Calculations on Zr$_3$NiO [Cmcm] (+2.25% biaxial (010) strain at constant perpendicular cell length) with r2SCAN meta-GGA yield a strain energy per atom of 18.29 meV per atom and a mean in-plane stress σ$_∥$ (positive = tensile) of 7.785 GPa.
With r2SCAN meta-GGA, we obtain for Hf3ZrO8 [I-42m] (+2% biaxial strain in the (001) plane) a strain energy per atom of 16.18 meV per atom and a mean in-plane stress σ$_∥$ (positive = tensile) of 11.30 GPa.
Calculations on MgHg4S5 [P3m1] (-3% uniaxial strain along [1-100], other dimensions held) with r2SCAN meta-GGA yield a strain energy per atom of 5.948 meV per atom and a uniaxial stress (tension positive) of -2.455 GPa.
Calculations on UAsTe [P4/nmm] (+4.5% biaxial (001) strain at constant perpendicular cell length) with MACE-MPA-0 (machine-learned potential) yield a strain energy per atom of 49.15 meV per atom and a mean in-plane stress σ$_∥$ (positive = tensile) of 6.268 GPa.
With DFT (PBEsol), we obtain for CaRuCuSi2 [I-4m2] (-1% biaxial strain in the (001) plane) (remark: doubtful) a strain energy per atom of 1.573 meV per atom.
With DFT (PBEsol), we obtain for Sc$_2$InGaO$_6$ [R3] (uniaxial [11-20] strain of -0.75%) a strain energy per atom of 0.449 meV per atom and a uniaxial stress (tension positive) of -1.511 GPa.
With PET-OMAD-S (machine-learned potential), we obtain for TaAs$_2$ (tantalum diarsenide) [C2/m] (uniaxial [010] strain of -1.5%) a strain energy per atom of 1.799 meV per atom and a uniaxial stress (tension positive) of -2.196 GPa.
With r2SCAN meta-GGA, we obtain for RhCo$_3$Al$_4$ [P4/mmm] (ε = +2.25% along [001], all other strain components zero) (remark: doubtful) a strain energy per atom of 5.927 meV per atom.